At the PBEsol level, Cs2BaCd2Se4 (space group C2/m) (+3.6% uniaxial strain along [100], other dimensions held) shows a lowest zone-center optical phonon frequency (negative if imaginary) of 32.36 cm⁻¹, an ε∞ (isotropic average) of 5.099 and a directionally averaged long-wavelength refractive index of 2.258.